Calculations on one CO2 molecule in amorphous SiO2 of ordinary density, built by bond switching (at one cell's bottleneck, in a ring of 8 Si and 8 O atoms, centred 2.11 Å from the nearest atom of the undisturbed glass, closest contact C to O 2.44 Å) with r2SCAN+rVV10 (remark: the glass is a bond-switching model) yield a length of the hop over the barrier of 7.0 Å, a largest net move of an atom of the glass in the hop over the barrier of 0.1 Å, a barrier of that single hop from its shallower side (at coarser settings) of 1.11 eV and a barrier of that single hop from its deeper side (at coarser settings) of 1.20 eV.